## In$_{2}$S$_{3}$ (indium sulphide) (space group R$\bar{3}$), (11$\bar{2}$0) slab, t$_{film}$ = 12.9 Å
HSE06 hybrid DFT results
calculated bandgap: 2.05 eV
lab value: bulk In2S3 (β, I41/amd): band gap = 2.0 eV (direct)

## Ag$_{3}$Al$_{4}$ (space group I4/mmm), Ag$_{i}^{×}$, 35-atom supercell
DFT (PBEsol) results
remark: doubtful
DOS within ~0.4 eV of E$_{F}$: 0.288 states/eV per atom

## 3R-molybdenum diselenide, 2D slab, 2L
rev-vdW-DF2 results
remark: doubtful
ionization potential: 5.31 eV

## (100) Cs$_{2}$FI surface (space group P4/mbm), t$_{film}$ = 17.4 Å
WC results
remark: doubtful: it includes the strain energy of another functional's geometry
surface energy: 0.12 J/m2

## GaP (gallium(III) phosphide), (110) slab, t$_{film}$ = 3.8 Å
HSE06@PBE results
CBM depth below vacuum: 3.47 eV
lab value: electron affinity = 3.45 eV (single crystal, (110) face, cleaved surface, approximate preliminary value, photoemission)

## In$_{2}$Ga$_{2}$P$_{3}$As (space group Cm)
MACE-MPA-0+D3(BJ) (machine-learned potential) results
mean atomic volume: 23.7 Å^3/atom

## Th$_{8}$Cd$_{3}$Cu (space group P422), Ga$_{Cd}$ (site 3 of 3), 1 out of 6
PET-OMat-S (machine-learned potential) results
substitution energy: -0.90 eV

## Ge$_{3}$C (space group P3m1), C$_{Ge}^{×}$ (next to 3 C), 36-atom supercell
DFT (PBE) results
DOS within ~0.4 eV of E$_{F}$: 0.269 states/eV per atom

## Pb, (0001) film, about 15 Å thick, with Sn for the outermost Pb
DFT-LDA results
workfunction: 4.25 eV

## K$_{2}$PdBr$_{3}$Cl (space group Amm2)
HSE06 hybrid DFT results
remark: doubtful: it includes the strain energy of another functional's geometry
E$_{mix}$ (ref. K$_{2}$PdBr$_{4}$ and K$_{2}$PdCl$_{4}$, both P4/mmm): 1.388 meV/atom

## NbZrCN (space group P4/mmm)
PET-OMat-S (machine-learned potential) results
mean atomic volume: 11.8 Å^3/atom

## NiAl (nickel monoaluminide), (110)-oriented film, ~8 Å thick, outermost Al replaced by Ge
DFT-LDA results
DOS within ~0.2 eV of E$_{F}$: 0.555 states/eV per atom

## Mg$_{2}$TiGeO$_{6}$ (space group R3)
rigid-ion Morse (force field) results
mean atomic volume: 10.2 Å^3/atom

## ZnGeSn$_{2}$O$_{6}$ (space group R3)
DFT (PBEsol) results
B$_{0}$: 164 GPa

## WSSe (space group P$\bar{6}$m2), Vac$_{S}^{×}$ (site 1 of 2), 48 atoms per supercell, pure elements as reference
PBE+D3(BJ) results
E$_{form}$: 3.69 eV

## 3R-molybdenum(IV) sulfide, 2D slab, 3L
r2SCAN meta-GGA results
calculated bandgap: 1.11 eV

## AuBiTe4 (space group P2/m), neutral Te vacancy (3-fold site), 24-atom cell, from the pure elements
DFT-LDA results
remark: doubtful: it includes the strain energy of another functional's geometry
E$_{form}$: 1.09 eV

## InGaTe$_{2}$ (space group R$\bar{3}$m), Ga$_{i}^{×}$, 28-atom supercell
r2SCAN meta-GGA results
DOS within ~0.4 eV of E$_{F}$: 0.388 states/eV per atom

## Cu$_{3}$AgO$_{2}$ (space group R$\bar{3}$m)
DFT-LDA results
mean atomic volume: 13.1 Å^3/atom

## (11$\bar{2}$0) In$_{2}$Al$_{3}$As$_{4}$Sb surface (space group R3m), t$_{film}$ = 6.3 Å
DFT (PBEsol) results
average nearest-neighbor distance: 2.505 Å
height difference between the highest and lowest nuclei in the film: 4.963 Å
minimum distance between any two atoms: 2.429 Å

## Mg2PBr (space group P-6m2)
DFT (PBE) results
remark: doubtful
m$_{h}$* (harmonic average over directions): 0.517 m_0

## NbW3S8 (space group Pmm2), P substituting for S (site 3 of 4), 1 in 16
PBE+D3(BJ) results
lattice parameter along the a axis: 3.198 Å
lattice constant b: 11.85 Å
c-axis length: 5.545 Å
⟨d$_{NN}$⟩ (dopant site, 3-fold coordination): 2.428 Å
ΔV/V (per-atom volumes): -0.621 %

## (11$\bar{2}$0) SnGeSeTe surface (space group R3m), t$_{film}$ = 19.1 Å
r²SCAN+rVV10 results
remark: doubtful: it includes the strain energy of another functional's geometry
surface energy: 0.45 J/m2

## WN (tungsten mononitride) (space group P6$_{3}$mc), (10$\bar{1}$0) slab, t$_{film}$ = 7.5 Å
DFT (PBE) results
workfunction: 4.32 eV
lab value: WN (phase not stated): work function = 5 eV